With r²SCAN+D3(BJ), we obtain for TaSn2S2Se4 (C2/m) a minimum first-shell coordination distance d_min of S of 2.560 Å and a longest S bond length in the first coordination shell of 2.610 Å. With DFT-PBEsol, we obtain for Cu2HgSnS3Te (Cm) a minimum first-shell coordination distance d_min of S of 2.260 Å and a longest S bond length in the first coordination shell of 2.587 Å. Calculations on S (C2/c) with HSE06+D3 yield a minimum first-shell coordination distance d_min of S of 2.021 Å and a longest S bond length in the first coordination shell of 2.055 Å. Calculations on Rb2SrSn2S4 (C2/m) with DFT-HSE06 yield a minimum first-shell coordination distance d_min of S of 2.496 Å and a longest S bond length in the first coordination shell of 3.292 Å. With r²SCAN+D3(BJ), we obtain for C6H9N3S2 (P21) a minimum first-shell coordination distance d_min of S of 1.674 Å and a longest S bond length in the first coordination shell of 1.675 Å. With DFT-r2SCAN, we obtain for Ba6Se4S (C2/m) a minimum first-shell coordination distance d_min of S of 3.220 Å and a longest S bond length in the first coordination shell of 3.255 Å. Calculations on P4S9 (P21/c) with r²SCAN+D3(BJ) yield a minimum first-shell coordination distance d_min of S of 1.911 Å and a longest S bond length in the first coordination shell of 2.116 Å. With DFT-HSE06, we obtain for monoclinic Cu2SiS3 (Cc) a minimum first-shell coordination distance d_min of S of 2.089 Å and a longest S bond length in the first coordination shell of 2.386 Å.